DFT results

LDA (VWN) gives ScGaN2 in R-3m a calculated VBM–CBM gap of 1.34 eV.
vdW-DF-C09 predicts that AgCuNiSn in Pmm2 (+3% uniaxial strain along [001], other dimensions held) has a calculated VBM–CBM gap of 0.00 eV.
HSE06@PBE gives a nanosheet of SnBiSbTe4 (+2% biaxial strain in its plane) a calculated VBM–CBM gap of 0.82 eV.
PBEsol predicts that YIn5N6 in P2/m (on the lattice of YSc5N6) has a calculated VBM–CBM gap of 0.57 eV.
PBEsol predicts that 2H-silicon carbide (started as wurtzite) has a calculated VBM–CBM gap of 2.15 eV. Experiment gives SiC (P63mc) a band gap of 3.2 eV (2H).
revTPSS predicts that InGaAlAs3 in Cm has a calculated VBM–CBM gap of 0.75 eV.
PBE predicts that Rb6GaAlO6 in Cm has a calculated VBM–CBM gap of 2.44 eV.
r²SCANh gives Al4As3Sb in R3m (at 4 GPa) a calculated VBM–CBM gap of 1.30 eV.
HSE06@PBE predicts that MgZnF4 in Cmmm (-0.8% uniaxial strain along [010]) has a calculated VBM–CBM gap of 7.73 eV.
PBEsol gives Ti2Co3Al3 in P-4m2 a calculated VBM–CBM gap of 0.00 eV.
r²SCAN predicts that ScGa2AlN4 in P3m1 (at 16 GPa) has a calculated VBM–CBM gap of 3.40 eV.
PBE predicts that Zr2TaNb2N5 in Imm2 (+2% uniaxial strain along [100]) has a calculated VBM–CBM gap of 0.00 eV.